Calculated properties

compound & space group & case & method & electron affinity [eV] \\
\hline
Cl6 Li1 Rb2 Rh1 & P-3m1 & (10-10) facet, 17.9-Å-thick slab & PBE0@PBE & 2.66 \\
ordered AlAs0.5Sb0.5 & R3m & (11-20) facet, 6.3-Å-thick slab & PBEsol & 4.89 \\
LaTaO4 & C2/c & (010) surface, 17.1 Å film & r2SCAN & 2.75 \\
As1 Cd1 Ge1 P1 & R3m & (11-20) facet, 4.1-Å-thick slab & LDA & 4.47 \\